DFT results

Task: estimate the PBEsol result for polar orthorhombic (Pca21) ZrO2 with Nd on 6.25% of the cation sites and compensating vacancies on 1.56% of the O sites ((001) film at 0% biaxial strain, one quasi-random Zr30Nd2O63 cell, single domain, axis 1 the long one and 3 along the polarization as counted from fluorite) (remark: not checked against measurements).
Answer: piezoelectric constant d33,f of a clamped film (along its normal) -4.69 pm/V

Task: estimate the r2SCAN+rVV10 result for polar orthorhombic (Pca21) ZrO2 with La on 9.38% of the cation sites and V on 9.38% of the cation sites (at zero stress, single quasirandom Zr26La3V3O64 supercell without domain walls, tensor axes: 1 long axis, 3 along P (P = 0 in fluorite)) (remark: not checked against measurements; the polar phase is strongly distorted).
Answer: piezoelectric constant d33,f of a clamped film (along c) -6.93 pm/V